Compound	Symmetry	Case	Theory	Remark	Result
PtV7	No. 139	-	GGA-PBEsol	-	ΔE_f -0.3 eV/atom
Mn2NPY	No. 63	(100) surface, film 5.4 angstroms in thickness	PBEsol+DMFT	-	largest persistent d-electron local moment in the paramagnet 3.618 μB; maximum equal-time d-shell moment 3.773 μB
Mo3NbV	No. 63	(110) surface, film 8.5 angstroms in thickness	HSE	doubtful: it includes the strain energy of another functional's geometry	surface energy 3.2 J m⁻²
CaGeIr2Si	No. 129	-	GGA-PBEsol	-	average volume per atom 17 Å³/atom
AgCl6CrRb2	No. 225	neutral silver vacancy, supercell size: 40 atoms	PBEsol+DMFT	-	largest persistent d-electron local moment in the paramagnet 3.163 μB; maximum equal-time d-shell moment 3.332 μB
HgSSn	No. 156	(11-20) surface, film 5.9 angstroms in thickness	HSE12	-	theoretical lowest direct bandgap 1.928 eV
AmI2	No. 14	(001) surface, film 15.2 angstroms in thickness	r²SCAN	-	ionization potential 3.5 eV
LaOS	No. 64	(110) surface, film 8.0 angstroms in thickness	LDA	-	ionization potential 3.8 eV
BaPt4Si4	I4/m	(100) surface, 12.7 Å film	r2SCAN+SOC	-	electron work function 4.2 eV
Nb3Si2	No. 127	bismuth on the silicon site, on 1 of 12 sublattice sites	r2SCAN-L	doubtful: it includes the strain energy of another functional's geometry	substitution energy E_sub 3.8 eV
InO4V-V	-	yttrium on the indium site, on 1 of 4 sublattice sites	LDA	-	substitution energy E_sub -5.8 eV
PtAl3	Pnma	(100) surface, 6.8 Å film	HSE12s	-	electron work function 4.0 eV
BiFr3	No. 225	(110) surface, film 6.6 angstroms in thickness	GGA-PBEsol	doubtful	mean density of states in a window of roughly ±0.2 eV centred on E_F 0.801 states/eV per atom
InRhSrZn	No. 160	(11-20) surface, film 8.8 angstroms in thickness	HSEsol	-	electron work function 3.5 eV
delafossite AlCuO2	No. 166	ruthenium on the aluminum site, on 1 of 7 sublattice sites	optB88-vdW	doubtful: it includes the strain energy of another functional's geometry	substitution energy E_sub 6.3 eV
BaPt4Sr3Te4	No. 12	-	r²SCAN	-	bulk modulus 66 GPa